Computed values

When vacant O site near the boundary between non-crystalline Al2O3 and non-crystalline InGaZn4O7 (d = 3.7 Å from interface 1 into a-InGaZn4O7, first shell 1 In / 3 Zn) is calculated with HSE06 hybrid DFT (remark: one site in one model; one charge is only metastable; the glass itself may hold the carrier; not converged with the cell's size; a lower structure may be missing; this method missed its lab check; includes rebonding), the vertical level above valence band of amorphous InGaZn4O7 (charge +1 to +2) is 0.51 eV, the relaxation energy after the vertical transition (charge +1 to +2) is 1.97 eV and the mass-weighted displacement ΔQ between the charge states (+2/+1) is 16.9 amu^½ Å.